According to PBEsol on HSE06 geometries, interstitial H (charge -1; 2.9 Å into the GaN from the interface at the Ga face (0001) of GaN; nearest its centre are H at 0.0 Å, Ga at 1.8 Å and Ga at 1.8 Å) in a stack of pseudomorphic Al0.25Ga0.75N layer on a GaN(0001) substrate (remark: atoms' shifts narrowly missed their lab check; one small model of the interface; the alloy is an ordered stand-in) has an initial-state Ga 2p binding-energy shift caused by the defect (mean over 3 atoms 1.8 Å from the defect's centre) of -0.65 eV, an initial-state N 1s binding-energy shift caused by the defect (mean over 3 atoms 2.3 Å from the defect's centre) of -0.49 eV, an initial-state N 1s binding-energy shift caused by the defect (mean over 3 atoms 2.4 Å from the defect's centre) of -0.72 eV, an initial-state Ga 2p binding-energy shift caused by the defect (mean over 3 atoms 2.6 Å from the defect's centre) of -0.32 eV and an initial-state Ga 2p binding-energy shift caused by the defect (mean over 4 atoms 3.8 Å from the defect's centre) of -0.41 eV.